DFT results

Crystal & Symmetry & Case & Theory & Remark & Result \\
\hline
CuGa3Al2O8 & Imm2 & N substituting for O (next to 2 Al and 2 Ga), 1 in 16 & DFT (PBEsol) & - & net spin magnetic moment per cell 1 Bohr magnetons; highest spin magnetic moment among all atomic sites 0.364 Bohr magnetons \\
Sc4IrCoNi2 & R-3m & (11-20) surface, 11.1 Å film & hybrid DFT (HSE06) & - & DOS within ~0.2 eV of EF 0.474 states/eV per atom \\
Zn2AgLa & Fm-3m & neutral missing Zn atom, 32 atoms per supercell, pure elements as reference & hybrid DFT (HSE06) & doubtful: it includes the strain energy of another functional's geometry & formation enthalpy 0.60 eV \\
RbGaSbH & P3m1 & neutral Ga-on-Sb antisite, 36-atom cell, from the pure elements & hybrid DFT (HSE06) & doubtful: it includes the strain energy of another functional's geometry & formation enthalpy 1.60 eV \\
Sr3Nb4O12 & Im-3 & - & hybrid DFT (HSE06) & - & DOS within ~0.4 eV of EF 0.151 states/eV per atom \\
ZnCd2SeTe2 & I-4m2 & (100)-oriented surface, film 4.4 angstroms in thickness & hybrid DFT (HSE06) & - & surface energy γ 0.21 J m-2 \\
ReMo3S4Se4 & Imm2 & - & GFN1-xTB (tight binding) & doubtful: it relaxed to a cell whose proportions differ from the given one's by over 8% & DOS within ~0.4 eV of EF 0.254 states/eV per atom \\
AlAuSe2 & C2/m & - & HISS & - & Hill shear modulus 25.75 GPa; VRH Young's modulus 69.13 GPa; Poisson's ratio from the Hill-averaged bulk and shear moduli 0.342; polycrystalline longitudinal sound velocity 3.917 km/s; transverse sound velocity vt of the polycrystalline aggregate 1.918 km/s; Debye temperature from elastic constants 226.7 K \\
CuRa2PoO6 & Fm-3m & Sb on the Po site, 1 in every 4 substituted & PET-MAD-S 1.6 (machine-learned potential) & - & energy of substitution -2.52 eV \\
BiInSb2Te6 & P1 & neutral Te vacancy (site 3 of 6), 30-atom cell & rVV10 & - & DOS within ~0.4 eV of EF 0.304 states/eV per atom \\
A15 triniobium aluminide & - & Li on the Al site, 25% Li substitution & DFT (PBEsol) & - & DOS within ~0.4 eV of EF 1.261 states/eV per atom \\
Mo2TiWS8 & Imm2 & neutral antisite W on the Mo sublattice, periodic cell with 24 atoms & HSE06+D3(BJ) & - & DOS within ~0.4 eV of EF 0.171 states/eV per atom \\
Al2S2Se & C2/m & - & HSE12s & - & theoretical bandgap 2.85 eV \\
ordered RbSbS0.5Se1.5 & P1 & - & hybrid DFT (HSE06) & - & theoretical largest Eg near the Fermi energy 2.221 eV; theoretical energy gap between occupied and unoccupied states 2.221 eV \\
PdPt3Te7Se & P1 & - & DFT (PBEsol) & doubtful: differences from other cells or methods may come from unequal k-meshes, smearings or other settings & Hill shear modulus 32.93 GPa; VRH Young's modulus 89.45 GPa \\
InPt2Y & P2_1/m & (010)-oriented surface, film 6.5 angstroms in thickness & SOGGA & - & vacuum work function 3.99 eV \\